LaYO₃ (lanthanum yttriate) [P2₁/m, #11], (0 1 0) face, 5.6 Å thick film by LDA -> average nearest-neighbor distance 2.186 Å, slab thickness between the outermost nuclei 4.110 Å, shortest nearest-neighbor distance 2.110 Å
LuNi₂B₂C (lutetium nickel borocarbide) [I4/mmm, #139], (1 0 0) face, 6.9 Å thick film by PBEsol -> average nearest-neighbor distance 1.814 Å, slab thickness between the outermost nuclei 5.365 Å, shortest nearest-neighbor distance 1.456 Å
InAl3N4 [P3m1], (11-20) surface, 8.0 Å film by PBEsol -> average nearest-neighbor distance 1.879 Å, slab thickness between the outermost nuclei 7.103 Å, shortest nearest-neighbor distance 1.780 Å
bcc indium metal, (0 0 1) face, 11.5 Å thick film by PBE -> average nearest-neighbor distance 3.266 Å, slab thickness between the outermost nuclei 9.284 Å, shortest nearest-neighbor distance 3.265 Å